Computed values

amorphous InGaZnO4 (cooled at 270 K/ps), Ga atom (bonded to 4 O; 3.28 Å from the defect) at interstitial H (charge -1; as a hydroxyl; nearest metals Ga at 2.4 Å, In at 2.6 Å, In at 2.6 Å, Zn at 3.0 Å and Ga at 3.2 Å) by LAK on r2SCAN geometries (remark: such values missed their lab check; a learned potential made the glass; it may ionize in a larger cell; metals trap two of the electrons, and in HSE06 such forms are almost never as stable as charge +1; includes a lasting rearrangement of the glass) -> ⁷¹Ga C_Q 28.4 MHz